Simulation summary

compound; method; remark; result
reaction MoCl4* + H* → MoCl3* + HCl* on Si-terminated Mo5Si3(110); rev-vdW-DF2; "this method puts whole depositions too far uphill; a bond is so stretched that an adsorbate may be little more than its pieces"; reaction energy (each species adsorbed separately) 0.55 eV
gas-phase ion-pair formation e⁻ + Ti(vinyl)(NMe2)3 → Ti(NMe2)3⁺ + C2H3⁻ + e⁻; PBE0-D3(BJ)//ωB97X-D3(BJ); not checked against measurements; thermochemical threshold energy at 0 K 8.15 eV